compound & space group & system & functional & remark & Voronoi spin population of the atom [electrons] \\
\hline
diamond cubic Si & Fd-3m & interstitial Tc, charge -1, spin 1, about Td symmetry, nucleus: Si with 4 Si at 2.35 to 2.38 Å and 1 Tc at 2.72 Å, 2.72 Å from the atom with the most spin, mean of 6 alike & PBEsol on HSE06 geometries & sensitive to the k-mesh & 0.018 \\